{"compound": "ordered W0.5Mo0.5Se2", "space_group": "P-6m2", "method": "HSE06+D3", "magnetic moment [μB per atom]": 0.00}